Calculated properties

NaBiTe₂ (space group #43); r²SCAN; atomic volume: 33.6 Å3/atom
MgAl₃ (space group #65), +3% isotropic strain within the (001) plane; PBEsol; average DOS within approximately ±0.2 eV of the Fermi level: 0.406 states/eV per atom; mean in-plane stress σ_∥ (positive = tensile): 2.262 GPa